Computed values

A substitutional Mg impurity at the Zn site complexed with an In vacancy defect in indium gallium zinc oxide (InGaZnO4) (No. 10) (cation-ordered structure, In site coordinated by 6 O, average distance 2.19 Å, total magnetic moment 1 μB for q = 0 and 2 μB for q = -1, metastable configuration for q = 0) was studied in HISS + one-dimensional multiphonon theory with HSE06 coupling (remark: the same atoms are lower as another defect; may be a broken-symmetry spin state; the pair isn't bound at some charges; from an extrapolated curve; near or past the s-wave limit, so it only shows fast capture; such values missed their lab check badly, and real capture can be far faster), where its hole-capture cross section of the -1 charge state at 300 K, direct multiphonon process equals 1.6e-13 cm².
A substitutional Cl impurity at the O site in sapphire (Al2O3) (net magnetization 1 μB (q = 0), 0 μB (q = -1)) was studied in r2SCAN + one-dimensional multiphonon theory with HSE06 coupling (remark: one charge is never the lowest (negative U); such values missed their lab check badly, and real capture can be far faster), where its direct multiphonon-emission cross section for conduction-band electron capture at 300 K, q = 0 equals 9.8e-16 cm².
A substitutional As impurity at the Se site in zincblende SeZn (net magnetization 1 μB (q = 0), 0 μB (q = -1)) was studied in HISS + one-dimensional multiphonon theory with HSE06 coupling (remark: the carrier changes its orbital on the way; from an extrapolated curve; near or past the s-wave limit, so it only shows fast capture; such values missed their lab check badly, and real capture can be far faster), where its hole-capture cross section of the -1 charge state at 300 K, direct multiphonon process equals 4.8e-14 cm².
Tc at a substitutional site in diamond cubic Si (net magnetization 1 μB (q = 0), 0 μB (q = -1)) was studied in HSE06 + one-dimensional multiphonon theory (remark: other routes probably dominate; depends on where the coupling is taken; such values missed their lab check badly, and real capture can be far faster), where its direct multiphonon-emission cross section for conduction-band electron capture at 300 K, q = 0 equals 3.3e-24 cm², its direct multiphonon-emission cross section for conduction-band electron capture at 450 K, q = 0 equals 5.1e-23 cm², its direct multiphonon rate coefficient for electron capture at T = 300 K into the defect with initial charge q = 0 equals 6.7e-17 cm³/s and its apparent activation energy for thermally activated electron capture, from σ_n(T) near 300 K, capture at charge 0 equals 0.15 eV.
A substitutional As impurity at the Si site complexed with a Si vacancy defect in 4H-CSi (No. 186) (h and k Si sites, moment 2 μB for q = +1 and 3 μB for q = 0, metastable structure for q = +1) was studied in HISS + one-dimensional multiphonon theory with HSE06 coupling (remark: the same atoms are lower as another defect; may be a broken-symmetry spin state; the spin is unsure; such values missed their lab check badly, and real capture can be far faster), where its hole-capture cross section of the 0 charge state at 300 K, direct multiphonon process equals 2.4e-18 cm².
Within DD-r2SCAN + one-dimensional multiphonon theory with HSE06 coupling, a substitutional Cd impurity at the Ti site in tetragonal O3SrTi (net magnetization 1 μB (q = -1), 0 μB (q = -2)) (remark: one charge is never the lowest (negative U); depends on the cell's size; may include a distortion of the host itself; from an extrapolated curve; other routes probably dominate; such values missed their lab check badly, and real capture can be far faster) is found to have a hole-capture cross section of the -2 charge state at 300 K, direct multiphonon process of 1.5e-16 cm².
Within HISS + one-dimensional multiphonon theory with HSE06 coupling, S at a substitutional site complexed with an interstitial H atom in cubic diamond (C) (net magnetization 0 μB (q = +1), 1 μB (q = 0)) (remark: from an extrapolated curve; other routes probably dominate; such values missed their lab check badly, and real capture can be far faster) is found to have a direct multiphonon-emission cross section for conduction-band electron capture at 300 K, q = +1 of 1.1e-18 cm².
A substitutional Ru impurity at the Zn site in zincite (OZn) (overall spin moment 4 μB when the defect charge is +2, 5 μB when it is +1, metastable arrangement when it is +2) was studied in DD-r2SCAN + one-dimensional multiphonon theory with HSE06 coupling (remark: a lower electronic state was found; one vibration describes it poorly; other routes probably dominate; near or past the s-wave limit, so it only shows fast capture; such values missed their lab check badly, and real capture can be far faster), where its direct multiphonon-emission cross section for conduction-band electron capture at 300 K, q = +2 equals 2.1e-13 cm².